Calculated properties

With r²SCAN+SOC, we obtain for the (101) face of InLa₃Mg₂ (space group P4/mmm, tetragonal) (14.8 Å thin film) a surface energy γ of 0.89 J m-2.

Calculations on the (100) face of In₂Ag₂Ba (space group P4/nmm, tetragonal) (4.8 Å thin film) with DFT (r2SCAN) (remark: doubtful: the cells may differ in a second way, such as a distortion that only some of them made, so their differences needn't come from the stated change) yield a surface energy γ of 0.67 J m-2.

With SevenNet-l3i5 (machine-learned potential), we obtain for a neutral vacant gallium site (site 2 of 3) in Al₂Ga₅InN₈ (space group C222, orthorhombic) (pure-element reservoirs, 32-atom supercell) an E_f of 7.12 eV.

With DFT (r2SCAN), we obtain for Co₅Mo₂Cr (space group Cmmm, orthorhombic) (remark: doubtful) a volume per atom of 11.9 Å3/atom.

Calculations on SnAuBa (space group P6₃/mmc, hexagonal) with DFT-PBEsol yield a lowest q = 0 optical phonon frequency ν_opt (minus sign if imaginary) of 40.01 cm-1.

Calculations on the (11-20) surface of HgGeSe (space group P3m1) (7.9 Å film) with DFT (r2SCAN) (remark: doubtful: it includes the strain energy of another functional's geometry) yield a surface energy γ of 0.12 J m-2.

With rev-vdW-DF2, we obtain for the (11-20) surface of KRhSe2 (space group R-3m) (9.6 Å film) an ionization potential (IP) of 3.83 eV.

With DFT (r2SCAN), we obtain for BiAg₄In₂Sb (space group Amm2, orthorhombic) a ρ of 9.072 g cm⁻³, an average distance from each atom to its closest neighbor of 2.893 Å, a lattice parameter a of 18.07 Å, a unit-cell edge length b of 3.751 Å, a unit-cell parameter c of 10.72 Å and an average nearest-neighbor distance around Ag (CN = 9) of 2.987 Å.

Calculations on neutral antisite cobalt on the molybdenum sublattice in Co₃Mo (space group I4/mmm, tetragonal) (32-atom simulation cell, Mo-rich chemical potentials) with PET-OMat-S (machine-learned potential) yield an E_f of 0.56 eV.

With DFT-PBEsol, we obtain for the (101) face of AlAu₄Y₅ (space group P4/mmm, tetragonal) (13.9 Å thin film) an electron work function of 3.63 eV.

Calculations on a lithium-on-gold substitution (site 2 of 3) in Ga₃AgAu₄La₂ (space group C222, orthorhombic) (1 in every 12 substituted) with DFT (r2SCAN) (remark: doubtful: the cells may differ in a second way, such as a distortion that only some of them made, so their differences needn't come from the stated change) yield a lattice parameter a of 6.339 Å, a unit-cell edge length b of 6.341 Å, a unit-cell parameter c of 10.57 Å, an average distance from the dopant site to its 4 nearest neighbors of 2.627 Å and a volume change per atom of -0.371 %.

Calculations on NbAlSc₂O₇ (space group Cm, monoclinic) with DFT (r2SCAN) yield a volume per atom of 13.0 Å3/atom.

With MACE-MPA-0 (machine-learned potential), we obtain for I substituting for Te (next to 3 La, 1 Sc and 2 Y) in La3Y2ScTe6 (space group P-1) (1 in 18) a substitution energy E_sub of 1.15 eV.

Calculations on a neutral vacant aluminum site (7-fold site) in Al₇Zn₂Sr₃ (space group C2/m, monoclinic) (36-site supercell) with r²SCAN+rVV10 yield a near-Fermi-level density of states (DOS, window half-width ≈ 0.4 eV) of 0.364 states/eV per atom.

With hybrid DFT (HSE06), we obtain for neutral antisite tin on the lanthanum sublattice (next to 1 P, 2 Sn and 3 Te) in SnLa₄PTe₂ (space group P2/m, monoclinic) (32-site supercell) a near-Fermi-level density of states (DOS, window half-width ≈ 0.4 eV) of 0.254 states/eV per atom.

Calculations on the (010) face of double perovskite IrZnLa₂O₆ (11.5 Å thin film) with DFT (r2SCAN) yield a conduction band minimum below the vacuum level of 4.54 eV.